| crystal | symmetry | theory | ΔEf [eV/atom] |
|---|---|---|---|
| MoWCSi | P31m | DFT-PBEsol | -0.1 |